Simulation summary

- rhombohedral HgRuPBi (space group #160): SevenNet-0 (machine-learned potential) average volume per atom 23 Å^3/atom